DFT results

When Lu2(SO4)3 (R-3c) is calculated with r2SCAN, the heat of formation is -2.3 eV/atom.